According to DFT-LDA, triclinic As5 Nb8 P3 [P1] (remark: doubtful: it includes the strain energy of another functional's geometry) has a mixing enthalpy with respect to I41md NbP and I41md NbAs of 11.56 meV/atom.
According to DFT (PBEsol), monoclinic As3 Nb4 P1 [C2] has a mixing enthalpy with respect to I41md NbP and I41md NbAs of 10.57 meV/atom.
At the DFT (PBE) level, Nb8As7P [P1] shows a mixing enthalpy with respect to I41md NbP and I41md NbAs of 3.815 meV/atom.